Calculations on an Ir substitutional on Si (Ir_Si) in tetragonal ordered Ge0.75Si0.25 in P-4m2, No. 115 with r2SCAN, against HSE06's band edges yield a defect's donor level, below the conduction-band bottom of 0.59 eV, a defect's acceptor level, above the valence-band top of 0.59 eV and a defect's deepest level, from the nearer band edge of 0.32 eV.
With r2SCAN+rVV10, against HSE06's band edges, we obtain for interstitial Ni in MgZn2Te3 in Cc a defect's donor level, below the conduction-band bottom of 1.66 eV and a defect's deepest level, from the nearer band edge of 0.92 eV.
With a hydrogen-like model (on r2SCAN's band mass), we obtain for a La substitutional on Ba (La_Ba) in orthorhombic BaO16Ta6 in Amm2, No. 38 (remark: a hydrogen-like estimate) a defect's donor level, below the conduction-band bottom of 0.00 eV and a defect's deepest level, from the nearer band edge of 0.00 eV.
Calculations on interstitial K in Hg4BeSe5 in I-4 with a hydrogen-like model (on r2SCAN+rVV10's band mass) (remark: a hydrogen-like estimate) yield a defect's donor level, below the conduction-band bottom of 0.00 eV and a defect's deepest level, from the nearer band edge of 0.00 eV.
With r2SCAN, against HSE06's band edges, we obtain for a Mn substitutional on Si (Mn_Si) in O4SiZn2-IV a defect's donor level, below the conduction-band bottom of 2.28 eV, a defect's acceptor level, above the valence-band top of 3.49 eV and a defect's deepest level, from the nearer band edge of 2.28 eV.
Calculations on Co at an interstitial site (Co_i) in tetragonal ordered CdGe0.5Si0.5P2 in I-4, No. 82 with r2SCAN, against HSE06's band edges yield a defect's donor level, below the conduction-band bottom of 1.18 eV, a defect's acceptor level, above the valence-band top of 1.63 eV and a defect's deepest level, from the nearer band edge of 0.90 eV.
With r2SCAN+rVV10, against HSE06's band edges, we obtain for a K substitutional on Cd (K_Cd) in trigonal ordered Mg0.8Cd0.2Se in P3m1, No. 156 a defect's donor level, below the conduction-band bottom of 2.21 eV, a defect's acceptor level, above the valence-band top of 0.64 eV and a defect's deepest level, from the nearer band edge of 0.64 eV.
With r2SCAN+rVV10, against HSE06's band edges, we obtain for C at an interstitial site (C_i) in monoclinic AgInSe3Zn in Cm, No. 8 a defect's donor level, below the conduction-band bottom of 0.72 eV and a defect's deepest level, from the nearer band edge of 0.23 eV.
Calculations on a Mn substitutional on Al (Mn_Al) in cubic ordered Ga0.25Al0.75P in P-43m, No. 215 with r2SCAN, against HSE06's band edges yield a defect's donor level, below the conduction-band bottom of 1.85 eV, a defect's acceptor level, above the valence-band top of 0.83 eV and a defect's deepest level, from the nearer band edge of 0.83 eV.
With r2SCAN, against HSE06's band edges, we obtain for Ni at an interstitial site (Ni_i) in monoclinic Cu2HgS2SiTe2 in C2, No. 5 a defect's donor level, below the conduction-band bottom of 0.66 eV and a defect's deepest level, from the nearer band edge of 0.35 eV.
With r2SCAN, against HSE06's band edges, we obtain for an As substitutional on O (As_O) in monoclinic Bi2O10Se3 in C2/c, No. 15 a defect's donor level, below the conduction-band bottom of 2.04 eV, a defect's acceptor level, above the valence-band top of 2.95 eV and a defect's deepest level, from the nearer band edge of 2.43 eV.
Calculations on an O self-interstitial (O_i) in rhombohedral BiO3Sc in R3c, No. 161 with r2SCAN, against HSE06's band edges yield a defect's donor level, below the conduction-band bottom of 3.39 eV, a defect's acceptor level, above the valence-band top of 1.65 eV and a defect's deepest level, from the nearer band edge of 1.65 eV.
Calculations on a Mo substitutional on Zr (Mo_Zr) in monoclinic O2Zr with r2SCAN, against HSE06's band edges yield a defect's donor level, below the conduction-band bottom of 2.40 eV, a defect's acceptor level, above the valence-band top of 4.66 eV and a defect's deepest level, from the nearer band edge of 2.40 eV.
Calculations on P at an interstitial site (P_i) in tetragonal GeHf3O8 in I-42m, No. 121 with r2SCAN, against HSE06's band edges yield a defect's donor level, below the conduction-band bottom of 2.94 eV, a defect's acceptor level, above the valence-band top of 3.45 eV and a defect's deepest level, from the nearer band edge of 2.94 eV.
Calculations on Mo on a lattice site (Mo_C) in rhombohedral C60 polymer (C) in R-3m, No. 166 with r2SCAN+rVV10, against HSE06's band edges yield a defect's donor level, below the conduction-band bottom of 0.89 eV and a defect's deepest level, from the nearer band edge of 0.42 eV.
With r2SCAN, against HSE06's band edges, we obtain for Pb on O's site in Ba3La4O9 in R3 a defect's donor level, below the conduction-band bottom of 1.66 eV, a defect's acceptor level, above the valence-band top of 3.25 eV, a defect's deepest level, from the nearer band edge of 2.10 eV, a peak of the defect's emission of 1.05 eV and a defect's classical barrier to capture of 0.22 eV.
With r2SCAN+rVV10, against HSE06's band edges, we obtain for a Ti substitutional on vanadium (Ti_V) in monoclinic O5V2 in C2/m, No. 12 a defect's donor level, below the conduction-band bottom of 1.67 eV, a defect's acceptor level, above the valence-band top of 1.47 eV, a defect's deepest level, from the nearer band edge of 1.47 eV, a peak of the defect's emission of 0.75 eV and a defect's classical barrier to capture of 0.13 eV.
Calculations on Fe on Hf's site in MgHfN2 in I41/amd with r2SCAN, against HSE06's band edges yield a defect's donor level, below the conduction-band bottom of 1.27 eV, a defect's acceptor level, above the valence-band top of 0.86 eV and a defect's deepest level, from the nearer band edge of 0.86 eV.
With r2SCAN, against HSE06's band edges, we obtain for a Ni substitutional on Si (Ni_Si) in β-CSi a defect's donor level, below the conduction-band bottom of 1.32 eV and a defect's deepest level, from the nearer band edge of 0.91 eV.
With a hydrogen-like model (on r2SCAN+rVV10's band mass), we obtain for a Si substitutional on As (Si_As) in orthorhombic AsS6Sb3 in Pmc21, No. 26 (remark: a hydrogen-like estimate) a defect's donor level, below the conduction-band bottom of 0.00 eV and a defect's deepest level, from the nearer band edge of 0.00 eV.
Calculations on interstitial Co in InGa2AlO6 in C2/c with r2SCAN, against HSE06's band edges yield a defect's donor level, below the conduction-band bottom of 0.07 eV and a defect's deepest level, from the nearer band edge of 1.14 eV.
Calculations on H at an interstitial site (H_i) in rhombohedral Bi3LuO6 in R-3, No. 148 with r2SCAN, against HSE06's band edges yield a defect's donor level, below the conduction-band bottom of 0.94 eV, a defect's deepest level, from the nearer band edge of 0.94 eV, a defect's acceptor level, above the valence-band top of 2.51 eV and a formation energy of interstitial H⁺ at the valence-band top of -1.51 eV.
Calculations on Fe at an interstitial site (Fe_i) in orthorhombic Al2O5Sn in Cmcm, No. 63 with r2SCAN, against HSE06's band edges yield a defect's donor level, below the conduction-band bottom of 0.45 eV, a defect's acceptor level, above the valence-band top of 4.65 eV and a defect's deepest level, from the nearer band edge of 1.94 eV.
Calculations on a K substitutional on Ba (K_Ba) in tetragonal BaHfN2 in P4/nmm, No. 129 with r2SCAN, against HSE06's band edges yield a defect's donor level, below the conduction-band bottom of 2.25 eV, a defect's acceptor level, above the valence-band top of 0.04 eV and a defect's deepest level, from the nearer band edge of 0.04 eV.